Computed values

We ran DFT-HSE06 on a 2D slab of LaTlI and found that its electron affinity is 3.5 eV.
We ran DFT-HSE06 on the (010) surface of ordered In0.8Ga0.2P0.2Sb0.8 (space group Cm, monoclinic) (6.7 Å thick film) and found that its electron affinity is 4.2 eV.